- amorphous Al2O3 surface with an OH density of 7.2 nm⁻², reaction O-H* + Hf(NMe2)4 → O-Hf(NMe2)3* + HNMe2 (Hf(NMe2)4 = tetrakis(dimethylamido)hafnium) at a full inhibitor layer of butylphosphonic acid (bound by BuPO3H2 + OH* → PC4H10O3* + H2O; 5.4 per nm²), less one molecule per cell,, 1.11 nm² cell: HSE06-D3(BJ)//r2SCAN+rVV10 (remark: not checked against measurements; from a constrained structure, not a true saddle; one patch of a glass that a learned potential made; the reference layer relaxed to a lower form; the slab has a lower form) transition-state energy referenced to the reactants at infinite separation 5.13 eV, reaction barrier from the adsorbed state 6.00 eV
- clean (0001) surface of ruthenium, reaction Ru(cymene)(chd) → C16H21Ru* + H* (by C-H scission; Ru(cymene)(chd) = (1,3-cyclohexadiene)(p-cymene)ruthenium) at a full inhibitor layer of acetic acid (bound by AcOH → C2H3O2* + ½ H2; 7.6 per nm²), less one molecule per cell,, 1.57 nm² cell: optB88-vdW//r2SCAN+rVV10 (remark: not checked against measurements) transition-state energy referenced to the reactants at infinite separation 1.17 eV, reaction barrier from the adsorbed state 1.90 eV, ΔETS = ETS(with inhibitor) − ETS(without inhibitor), best site on each surface 2.91 eV, adsorbed-product state energy with respect to the isolated reactants 0.80 eV
- methylated a-SiO2 slab modeling SiOCH, bearing 2.8 Si-CH3 groups and 1.4 OH groups per nm², reaction O-[C3H9Si]* + Ru(EtCp)2 → O-Ru(EtCp)* + [C3H9Si]EtCp (Ru(EtCp)2 = bis(ethylcyclopentadienyl)ruthenium) at a full inhibitor layer of (dimethylamino)trimethylsilane (bound by SiMe3(NMe2) + H* → SiC3H9* + C2H7N; 0.7 per nm²), 1.45 nm² cell: HSE06-D3(BJ)//r2SCAN+rVV10 (remark: not checked against measurements; a higher saddle may lie on the way; from a constrained structure, not a true saddle; one patch of a glass that a learned potential made; the slab may have a lower form) transition-state energy referenced to the reactants at infinite separation 3.29 eV, reaction barrier from the adsorbed state 4.11 eV
- clean (110) surface of tungsten, reaction [C4H11OSi]* + Hf(NMe2)4 → NMe2* + [C4H11OSi]Hf(NMe2)3* (Hf(NMe2)4 = tetrakis(dimethylamido)hafnium) at a full inhibitor layer of methoxytrimethylsilane (bound by SiMe3(OMe) → SiC4H11O* + ½ H2; 2.7 per nm²), 1.48 nm² cell: rev-vdW-DF2//r2SCAN+rVV10 (remark: not checked against measurements; an unconfirmed saddle) transition-state energy referenced to the reactants at infinite separation 1.48 eV, reaction barrier from the adsorbed state 1.99 eV
- clean (111) surface of copper, reaction CoCp2 → C10H9Co* + H* (by C-H scission; CoCp2 = bis(cyclopentadienyl)cobalt) at a full inhibitor layer of aniline (bound by aniline → C6H6N* + ½ H2; 5.4 per nm²), 1.48 nm² cell: optB88-vdW//r2SCAN+rVV10 (remark: not checked against measurements; a structure isn't fully relaxed; a surface atom is drawn up, over an unknown barrier; from a constrained structure, not a true saddle) transition-state energy referenced to the reactants at infinite separation 2.01 eV, reaction barrier from the adsorbed state 2.78 eV, ΔETS = ETS(with inhibitor) − ETS(without inhibitor), best site on each surface 1.99 eV
- β-Si3N4(0001) with 6.0 OH and 6.0 NH per nm², reaction Ru(tmm)(CO)3 → Ru(tmm)(CO)2* + CO (Ru(tmm)(CO)3 = tricarbonyl(trimethylenemethane)ruthenium) at a full inhibitor layer of bis(dimethylamino)dimethylsilane (bound by SiMe2(NMe2)2 + H* → SiC4H12N* + C2H7N; 2.0 per nm²), 1.50 nm² cell: HSE06-D3(BJ)//r2SCAN+rVV10 (remark: not checked against measurements; from a constrained structure, not a true saddle; the slab has a lower form) transition-state energy referenced to the reactants at infinite separation 3.32 eV, reaction barrier from the adsorbed state 3.78 eV, ΔETS = ETS(with inhibitor) − ETS(without inhibitor), best site on each surface 2.18 eV
- amorphous HfO2 surface with an OH density of 6.7 nm⁻², reaction [C2H3O2]* + HfCp(NMe2)3 → NMe2* + [C2H3O2]Hf(C5H5)(NMe2)2* (HfCp(NMe2)3 = (cyclopentadienyl)tris(dimethylamido)hafnium) at a full inhibitor layer of acetic acid (bound by AcOH + OH* → C2H3O2* + H2O; 6.7 per nm²), less one molecule per cell,, 1.19 nm² cell: rev-vdW-DF2//r2SCAN+rVV10 (remark: not checked against measurements; one patch of a glass that a learned potential made) transition-state energy referenced to the reactants at infinite separation 2.00 eV, reaction barrier from the adsorbed state 2.70 eV, adsorbed-product state energy with respect to the isolated reactants 1.41 eV